Simulation summary

Q: What does PBE+D3(BJ) give for PtSnSe4 in C2/m?
A: The DOS at the Fermi level is 0.110 states/eV per atom.

Q: What does LDA give for A15 Mo3Ge (keeping the Mo3Pt lattice)?
A: The DOS at the Fermi level is 0.428 states/eV per atom.

Q: What does GGA-PBEsol give for Al2PBi in R-3m (keeping the Al2PSb lattice)?
A: The DOS at the Fermi level is 0.384 states/eV per atom and the Fermi velocity averaged over the Fermi surface is 9.791 10⁵ m/s.

Q: What does optB88-vdW give for Ag4ScLa3 in Im-3m?
A: The DOS at the Fermi level is 0.908 states/eV per atom.